First-principles data

rev-vdW-DF2 gives Ti in place of one N atom 4.3 Å below the TiN(100) surface (Ti relaxes off the site) (remark: this method missed its lab check on pure metals; run without spin, though it may be magnetic) a ΔE_sub for Ti replacing N, bulk Ti and gas-phase NH3 − 3/2 H2 references of 8.70 eV.